crystal & space group & system & method & remark & result \\
\hline
AuSb & Pnma & Bi substituting for Sb, 1 in 16 & r2SCAN & doubtful: it includes the strain energy of another functional's geometry & energy of substitution 0.1 eV \\
trigonal PdCa$_2$ & #157 & - & r2SCAN & - & lattice parameter a 7.948 Å; c-axis lattice parameter 4.424 Å \\
gamma-titanium aluminide & - & sodium dopant on a titanium site, on 1 of 16 sublattice sites & PET-OMat-S (machine-learned potential) & - & energy of substitution 2.1 eV \\
orthorhombic yttrium(III) telluride(001) & #70 & 6.4 Å thin film & vdW-DF3-opt2 & - & conduction band minimum below the vacuum level 3.9 eV \\